Computed values

At the LDA level, NbTeSeI<sub>2</sub> in No. 12 shows a conduction-band effective mass of 0.73 m_e. According to r²SCAN, ZnCaTeO<sub>5</sub> in No. 15 has a conduction-band effective mass of 0.37 m_e.